First-principles data

With LDA, we obtain for an isolated sheet of Bi2Sb4SeTe8 (remark: doubtful) a conduction band minimum below the vacuum level of 4.69 eV.

Calculations on the (001) surface of RbAuSeS2 [C2/c] (13.7 Å film) with sX-LDA yield a conduction band minimum below the vacuum level of 3.25 eV.

Calculations on the (11-20) BeZn2Se2Te surface [P3m1, trigonal] (film thickness 8.0 Å) with r2SCAN yield a conduction band minimum below the vacuum level of 3.29 eV.

Calculations on the (11-20) BaBi2O6 surface [P-31m, trigonal] (film thickness 8.4 Å) with r2SCAN+D4 yield a conduction band minimum below the vacuum level of 5.74 eV.

Calculations on the (010) InBiTe surface [Pnma, orthorhombic] (film thickness 8.9 Å) with LDA yield a conduction band minimum below the vacuum level of 4.26 eV.

Calculations on the (11-20) CdAlSbS surface [R3m, rhombohedral] (film thickness 10.6 Å) with HISS yield a conduction band minimum below the vacuum level of 3.64 eV.

With r2SCAN+D4, we obtain for the (10-10) Na3Sr3Sb2Bi surface [P-62m, hexagonal] (film thickness 21.3 Å) a conduction band minimum below the vacuum level of 2.08 eV.

Calculations on the (001) surface plane of dysprosium vanadate (DyVO4) [I4_1/a, tetragonal] (film thickness 5.6 Å) with HSE06 yield a conduction band minimum below the vacuum level of 3.67 eV.

With BLYP, we obtain for the (110) surface of SrPbSe2 [P4/mmm] (18.4 Å film) a conduction band minimum below the vacuum level of 2.51 eV.

Calculations on a (010)-oriented slab of Sr2Zn3O5 (thickness ≈ 8 Å, indices referred to the ordered cell) with sX-LDA yield a conduction band minimum below the vacuum level of 2.64 eV.

With HSE06, we obtain for the (110) SrScCuSSe2 surface [Cmcm, orthorhombic] (film thickness 11.2 Å) a conduction band minimum below the vacuum level of 3.25 eV.

With HSE06+D3, we obtain for an isolated sheet of InGaSeTe [P3m1, trigonal] (number of layers: 3) (remark: doubtful) a conduction band minimum below the vacuum level of 5.09 eV.

With PBEsol, we obtain for the (100) Cd4ZnS4Te surface [I-4m2, tetragonal] (film thickness 8.3 Å) a conduction band minimum below the vacuum level of 4.18 eV.

With PBEsol, we obtain for the (010) surface of Li2BrI [Cm] (8.6 Å film) a conduction band minimum below the vacuum level of 2.15 eV.

Calculations on an isolated sheet of Ga6Se5S with LDA (remark: doubtful) yield a conduction band minimum below the vacuum level of 4.22 eV.

Calculations on the (010) CdSiPAs surface [Cc, monoclinic] (film thickness 12.2 Å) with PBEsol yield a conduction band minimum below the vacuum level of 4.37 eV.

Calculations on the (100) Sr2MnTeO6 surface [I4/m, tetragonal] (film thickness 11.2 Å) with optPBE-vdW (remark: not the ground state) yield a conduction band minimum below the vacuum level of 4.70 eV.

Calculations on an isolated sheet of HfTi2Se6 [P-31m, trigonal] (1L nanosheet) with r2SCAN+rVV10 yield a conduction band minimum below the vacuum level of 5.38 eV.

With HSE06, we obtain for the (110) surface of Co2P2O7 [C2/m] (10.0 Å film) a conduction band minimum below the vacuum level of 3.31 eV.

With r2SCAN+rVV10, we obtain for the (11-20) BaVF6 surface [R-3m, rhombohedral] (film thickness 7.4 Å) a conduction band minimum below the vacuum level of 5.57 eV.

With HSE06, we obtain for the (001) KNaZnO2 surface [C2/c, monoclinic] (film thickness 8.9 Å) a conduction band minimum below the vacuum level of 1.50 eV.

With optB88-vdW, we obtain for the (001) surface plane of lithium oxide (Li2O) [P4_2/mnm, tetragonal] (film thickness 9.2 Å) a conduction band minimum below the vacuum level of 2.14 eV.

With TM, we obtain for the (100) In5GaSb6 surface [C2, monoclinic] (film thickness 13.7 Å) a conduction band minimum below the vacuum level of 3.98 eV.

With MS0, we obtain for the (010) Sc3InGaN5 surface [Imm2, orthorhombic] (film thickness 9.0 Å) a conduction band minimum below the vacuum level of 2.62 eV.

With HISS, we obtain for the (11-20) K6AsBi surface [P-6m2, hexagonal] (film thickness 11.9 Å) a conduction band minimum below the vacuum level of 2.13 eV.

With rev-vdW-DF2, we obtain for the (100) Ca4BiTe2Br surface [I4/mmm, tetragonal] (film thickness 12.5 Å) a conduction band minimum below the vacuum level of 2.95 eV.

With r2SCAN, we obtain for the (11-20) MgLa2MnO6 surface [R-3, rhombohedral] (film thickness 8.2 Å) a conduction band minimum below the vacuum level of 4.18 eV.

Calculations on the (11-20) NaCuBrI surface [P3m1, trigonal] (film thickness 4.3 Å) with PBEsol yield a conduction band minimum below the vacuum level of 2.47 eV.

With vdW-DF-cx, we obtain for the (11-20) SrMg2As2 surface [P-3m1, trigonal] (film thickness 4.4 Å) a conduction band minimum below the vacuum level of 2.43 eV.

Calculations on the (001) MgGaAs surface [C2, monoclinic] (film thickness 22.5 Å) with r2SCAN+D3(BJ)-ATM yield a conduction band minimum below the vacuum level of 2.96 eV.

With HSEsol, we obtain for the (100) CsKS surface [P4/nmm, tetragonal] (film thickness 7.6 Å) a conduction band minimum below the vacuum level of 1.11 eV.

With r2SCAN, we obtain for the (010) ScAgTe2O8 surface [Cmmm, orthorhombic] (film thickness 3.6 Å) a conduction band minimum below the vacuum level of 5.33 eV.